First-principles data

## amorphous InGaZnO4 cooled from the melt at 270 K/ps, 24 Ga atoms, defect-free, quenched sample 3
LAK on r2SCAN geometries results
remark: such values missed their lab check; a learned potential made the glass
mean size of the quadrupole coupling C_Q of ⁷¹Ga (over all): 16.4 MHz
mean size of the quadrupole coupling C_Q of ⁷¹Ga (over the 18 bonded to 4 O): 16.5 MHz
mean size of the quadrupole coupling C_Q of ⁷¹Ga (over the 6 bonded to 5 O): 16.3 MHz

## SiH2 adsorbed on α-quartz SiO2(0001) with 9.7 geminal silanols per nm², coverage 0.70 per nm², intact
rev-vdW-DF2//r2SCAN+rVV10 results
remark: the same calculation in r2SCAN+rVV10 missed its lab check
adsorption energy (negative if bound): -1.06 eV

## cubic In2O3, O_i defect, charge +1, spin 1/2, about C1 symmetry
DD-PBE0 on HSE06 geometries results
net spin on all the In atoms: -0.01 electrons
net spin on all the O atoms: 1.00 electrons

## amorphous HfO2 with 6.7×10¹⁴ OH/cm², reaction O-H* + Si(nPr)(OMe)3 → O-Si(nPr)(OMe)2* + MeOH (Si(nPr)(OMe)3 = trimethoxy(propyl)silane), 1.19 nm² cell
rev-vdW-DF2//r2SCAN+rVV10 results
remark: not checked against measurements; one patch of a glass that a learned potential made; other bonds change too
reaction energy (from the separated reactants to the adsorbed products): -1.37 eV
reaction energy (from the separated reactants to the separated products): -0.69 eV
desorption energy of the gaseous product: 0.68 eV

## AlN, Ru_Al defect, net spin 1 μB at charge +2 and 0 μB at charge +1
DD-r2SCAN results
remark: such barriers missed their lab check, and real ones can be far lower
Marcus capture barrier (hole capture at charge +1): 0.16 eV

## bare Mo(110), reaction Al(iBu)3 → C12H26Al* + H* (by C-H scission; Al(iBu)3 = triisobutylaluminium), 1.54 nm² cell, gas at 10 Pa
transition-state theory on rev-vdW-DF2//r2SCAN+rVV10 results
remark: this method missed its lab check on sticking probabilities; a lower path may exist; with estimated vibrations
Arrhenius activation energy of the reaction from the adsorbed state (250 °C): 0.41 eV
log10 of the rate constant of the reaction from the adsorbed state in s⁻¹ (250 °C): 9.3
log10 of the reverse rate constant in s⁻¹ (250 °C): 4.9
log10 of the reaction probability per collision (250 °C): 0.0

## amorphous Al2O3 with 7.2×10¹⁴ OH/cm², reaction O-H* + HfCl4 → O-HfCl3* + HCl at a full inhibitor layer of (dimethylamino)trimethylsilane (bound by SiMe3(NMe2) + H* → SiC3H9* + C2H7N; 2.7 per nm²), 1.11 nm² cell, gas at 10 Pa
transition-state theory on optB88-vdW//r2SCAN+rVV10 results
remark: not checked against measurements; one patch of a glass that a learned potential made; the slab has a lower form; with estimated vibrations
Arrhenius activation energy of the reaction from the adsorbed state (250 °C): 0.68 eV
log10 of the rate constant of the reaction from the adsorbed state in s⁻¹ (250 °C): 6.6
log10 of the reverse rate constant in s⁻¹ (250 °C): 10.2
log10 of the reaction probability per collision (250 °C): -4.3

## rutile SnO2, Na_Sn defect
DD-RSH-CAM results
remark: a charge may not be stable; the host's gap may be too wide
transition level above valence band (-1/-2): 2.84 eV
transition level below conduction band (-1/-2): 1.30 eV
transition level above valence band (-2/-3): 3.06 eV
transition level below conduction band (-2/-3): 1.09 eV

## single ruthenium adatom on cobalt (0001) subjected to 3% in-plane biaxial compression
transition-state theory on RPBE results
remark: not checked against measurements; only a scale, as the barrier is under 3 kT
rate per path of hopping in the easiest direction (250 °C): 2.2e+11 s⁻¹
rate per path of hopping in the easiest direction (400 °C): 3.6e+11 s⁻¹

## TiN(111), with a full layer of O in the places of the next N, after adsorbing 19.4 Cl per nm², 0.93 nm² cell
r2SCAN+rVV10 results
remark: a rebuilt layer, which a real surface needn't reach; from a provisional projection
mean Cl-Ti ICOHP (added Cl bonded to 1 Ti): -5.06 eV
mean Cl-Ti bond order ICOBI (added Cl bonded to 1 Ti): 1.09

## TiSi2 (space group Fddd), He_i migration, with a the shortest axis and c the longest, in the fastest direction, along [001], under 1 bar of He, as if the solution stayed dilute and no compound formed
r2SCAN + harmonic transition-state theory results
remark: not checked against measurements
log10 of the permeability in atoms/(m s) (100 °C): -40.9
log10 of the permeability in atoms/(m s) (400 °C): -15.3
log10 of the permeability in atoms/(m s) (800 °C): -3.4

## F/Si(100)-(2×1) (1 ML, one F per dimer atom), C atom (bonded to 3 H and N; one of 2 alike) of intact adsorbed SiMe3(NMe2), coverage 0.85 per nm²
HSE06 ΔSCF on r2SCAN+rVV10 geometries results
remark: its lab check passed, but had no case like this
core-level C 1s binding energy (from the vacuum level of the adsorbate-free surface, calibrated to one measured line): 292.15 eV